Simulation summary

formula & functional & shortest bond from adsorbate N to surface Ir [Å] & shortest bond from adsorbate B to surface Ir [Å] & longest N-B bond length within the adsorbate [Å] \\
\hline
NBN adsorbed on Ir(211) & rev-vdW-DF2 & 1.98 & 2.20 & 1.47 \\